DFT results

| Compound | Symmetry | Functional | Mean Nb–neighbor distance (6 nearest neighbors) [Å] |
|---|---|---|---|
| monoclinic Nb2AsP | Cm | r²SCAN | 2.585 |